Computed values

formula  symmetry  case  experiment  method  remark  formation energy per atom [eV per atom]
Re2Sc  P6_3/mmc, No. 194  -  -  mBEEF  doubtful: it includes the strain energy of another functional's geometry  -0.36
Ga2Fe2S5  P-3m1, No. 164  isolated sheet, 1 layer  -  DFT-HSE06  not the ground state; doubtful: it includes the strain energy of another functional's geometry  -0.78
AlGaFe  I4mm, No. 107  -  -  DFT-PBEsol  -  -0.27
Ni5Pt4Fe3Mn  Cm, No. 8  -  -  PET-OMat-S (machine-learned potential)  -  -0.15
La2PbSnO6  R3  -  -  DFT-PBEsol  -  -2.47
Ga2Nb3Ti  Cmmm, No. 65  -  -  vdW-DF2  doubtful: it includes the strain energy of another functional's geometry  -0.06
PtSbSe  Pmn21  -  -  BEEF-vdW  doubtful: it includes the strain energy of another functional's geometry  -0.36
AgZrHf  P4/mmm, No. 123  -  -  PET-MAD-S 1.6 (machine-learned potential)  -  -0.10
Sc4Co5RhSn4  Pm  -  -  DFT-PBEsol  -  -0.56
Pd2La2SiAs  P-6m2, No. 187  -  -  DFT-HSE06  doubtful: it includes the strain energy of another functional's geometry  -1.27
Rh5Cr  Cmmm, No. 65  -  -  SevenNet-l3i5 (machine-learned potential)  -  -0.08
InSiO3  P-31m, No. 162  -  -  DFT-HSE06  -  -2.04
CsNa5Bi2  P3m1  -  -  PET-MAD-S 1.6+D3(BJ) (machine-learned potential)  -  -0.50
manganese distannide (MnSn2)  I4/mcm, No. 140  -  formation enthalpy = -27.4 kJ/mol, or -0.0947 eV/atom (tetragonal, 298 K)  DFT-PBEsol  -  -0.05
CuPtLa2Ge4  Amm2, No. 38  -  -  DFT-HSE06  doubtful: it includes the strain energy of another functional's geometry  -0.88
GaAl4InP3Sb3  Pm  -  -  DFT-r2SCAN  -  -0.40